[r2SCAN+U] magnesium vanadium oxide Mg₄V₂O₉ in Ibam: total magnetic moment per atom = 0.00 μ_B/atom
[DFT-r2SCAN] NaSc₆HfTa₂C₆Cl₆ in C2/m: total magnetic moment per atom = 0.00 μ_B/atom